Calculated properties

the second intermediate in the aqueous cleavage of the Si-Ge bond of Si(OH)3-GeH3 (a cluster model of SiGe) by HF2⁻ with NH4⁺, 3 further explicit waters, etchant at 1 mol/L, its parts already together, associative path; at this point: with the bond broken and a new group on the center
functional: ωB97M-V/SMD//B3LYP-D4
intrinsic atomic orbital partial charge on the central silicon atom: 1.99 e
partial charge on the leaving germanium from intrinsic atomic orbital analysis: -0.35 e
WBI(Si–F, new bond): 0.61

WOF₄ + HCOOH → W(HCOO)(OH)F₄ (addition, gas phase)
functional: PW6B95-D3(BJ) on a saddle from the learned potential OrbMol-v2
remark: not checked against measurements; DFT didn't confirm this saddle
electronic energy change from the separated reactants to the transition structure on the singlet potential energy surface: 7.1 kJ mol⁻¹

C (space group Fd-3m), Cl on C's site, net spin 2 μB at charge -1 and 1 μB at charge -2
functional: DFT-HSE06
remark: such values missed their lab check
FWHM at 0 K of the luminescence from hole capture by a centre of charge -2: 0.26 eV

antipolar orthorhombic (Pbca) HfO2 with Ag on 6.25% of the cation sites and compensating vacancies on 4.69% of the O sites, stress-free, one quasi-random Hf30Ag2O61 cell
functional: DFT-r2SCAN
remark: not checked against measurements
shortest pseudocubic lattice parameter: 5.000 Å
intermediate-length cell edge in the pseudocubic setting: 5.110 Å
long-axis lattice parameter of the pseudocubic cell: 5.229 Å

clean (101̄0) facet of GaN, ordered monolayer of the phosphonic acid C2H7O3P (R-PO(OH)2 → RPO3H* + H*, R = ethyl, H* on a surface anion), surface density 4.06 molecules per nm², 2 in each cell
functional: optB88-vdW on rev-vdW-DF2 geometries
remark: this kind of calculation missed its lab check; such changes were mostly too negative; protons moved, so the layer isn't quite the equation's product
work function change upon coating (vacuum level shift, no band bending): 0.44 eV

tetragonal moly disilicide (MoSi₂) (space group #139), vacancy-assisted niobium migration, substituting for Mo, as a complex with a vacant Mo site
functional: optB86b-vdW on r2SCAN geometries
remark: not checked against measurements; may not be converged with the cell's size; a structure wasn't relaxed in its final electronic state
Eb(solute–vacancy), with Eb > 0 for attraction: 0.03 eV

amorphous indium gallium zinc oxide with an atomic ratio of In:Ga:Zn = 2:1:3, Zn atom (bonded to 4 O; 2.83 Å from the defect) at an O vacancy (charge +2; the missing O was bonded to 2 Ga and 1 Zn; nearest metals Ga at 1.4 Å, Zn at 2.2 Å, Ga at 2.5 Å, Zn at 2.7 Å and Zn at 2.8 Å)
functional: HSE06 on r2SCAN geometries
remark: such values missed their lab check; a learned potential made the glass; includes a lasting rearrangement of the glass
⁶⁷Zn C_Q: -21.0 MHz

Pt2Al3 (space group P-3m1), O at a vacancy of Pt near Pt on Al's site, replacing one 2d Al atom
functional: RPBE
remark: not checked against measurements
formation energy relative to that of interstitial O next to a vacancy of Al, vacancy on the 2d Al site: -0.63 eV

cubic cobalt disilicide (CoSi₂) (space group #225), brittle cleavage along a (111) sheet of Fe solutes occupying Co lattice sites, CaF2-type structure, Fe areal density 2.05 nm⁻² or 1 per 4 in-plane primitive cells, neutral supercell, cut between layers spaced 1.53 Å, Si outermost on both faces
functional: DFT-r2SCAN
largest magnetic moment on any atom after rigid separation by 0.25 Å: 0.70 μ_B
largest magnetic moment on any atom after rigid separation by 0.45 Å: 0.86 μ_B
largest magnetic moment on any atom after rigid separation by 0.65 Å: 0.88 μ_B
largest magnetic moment on any atom after rigid separation by 0.9 Å: 0.79 μ_B
largest magnetic moment on any atom after rigid separation by 1.4 Å: 0.71 μ_B
largest magnetic moment on any atom after rigid separation by 2.2 Å: 1.31 μ_B

one V adatom on defective free-standing monolayer 1T-PtSe₂ (one Pt vacancy), where the adatom comes to rest after approaching the upper face
functional: r2SCAN+rVV10
remark: this method missed its lab check
out-of-plane position relative to the sheet center plane: 2.72 Å

fluorite calcium difluoride, fluorine interstitial neighboring an oxygen dopant on a fluorine site (Fᵢ–O_F), minimum-energy configuration at every charge state
functional: DFT-HSE06
remark: the spin is unsure; the supercell may bias an open shell's anisotropy; not checked against measurements
thermodynamic transition level ε(0/-1) relative to the valence band maximum at a hydrostatic volumetric strain of -1.5%: 3.883 eV
thermodynamic transition level ε(0/-1) relative to the valence band maximum at a hydrostatic volumetric strain of +1.5%: 3.856 eV
defect level (0/-1) above Ev with -2% biaxial strain in the (001) plane, in the energetically preferred orientation: 3.822 eV
defect level (0/-1) above Ev with +2% biaxial strain in the (001) plane, in the energetically preferred orientation: 3.721 eV
defect level E(0/-1) − Ev in the most stable orientation, uniaxially stressed along [110] to -1% strain: 3.871 eV
defect level E(0/-1) − Ev in the most stable orientation, uniaxially stressed along [110] to +1% strain: 3.858 eV

Ia-3 In₂O₃ with 9.5×10²⁰ Se atoms/cm³ occupying 3.12% of the In positions, uncharged dopants in a regular array, each next to 6 oxygen atoms, r2SCAN lattice as before doping, point symmetry 1 at the dopant, SOC ignored
functional: TASK on r2SCAN geometries
remark: not checked against measurements; another form is close in energy, and other methods may prefer it
EF relative to the CB edge (undoped host, equal number of excess electrons, jellium countercharge): 1.119 eV

cubic osmium monosilicide (OsSi) (space group #221), freestanding nanowire (growth direction [100], diameter 1.15 nm), 24-atom Os₁₂Si₁₂ repeat unit
functional: DFT-r2SCAN
remark: magnetic here, unlike the bulk, perhaps spuriously; another spin state competes; another spin state is nearly tied, and may conduct very differently
density of states at the Fermi level: 0.550 states/(eV atom)

Cu3Al (space group Pmmn), free-standing 0.42 nm thick (100) film, with the a axis shorter than b, 2 atomic layers, 300 K, current along [001]
functional: DFT-r2SCAN
remark: not checked against measurements
ballistic conductance per unit width for a Fermi level shift of -0.2 eV: 4.71 G₀/nm
ballistic conductance per unit width for a Fermi level shift of -0.1 eV: 5.31 G₀/nm
ballistic conductance per unit width for a Fermi level shift of +0.1 eV: 6.74 G₀/nm
ballistic conductance per unit width for a Fermi level shift of +0.2 eV: 6.54 G₀/nm

single-layer MoS₂ with 2.9 adsorbed H atoms per nm², reaction 1/2 H2(g) → H(surface), surface area of 1.40 nm² per cell
functional: r2SCAN+rVV10
remark: not checked against measurements; a rebuilt layer, which a real surface needn't reach
mean differential reaction energy over the range from zero to this coverage: 1.09 eV
average reaction energy from 1.4 per nm² to this coverage: 0.88 eV

WOCl₄ + In(CH₃)₃ → WO(CH₃)Cl₃ + In(CH₃)₂Cl ligand-exchange transition state in the gas phase, S = 0 pathway, step 1 of 2
functional: ωB97X-D3(BJ)
indium–chlorine distance for the bond that the reaction forms: 2.58 Å
Mayer bond order for the indium–chlorine bond established in the course of the reaction: 0.35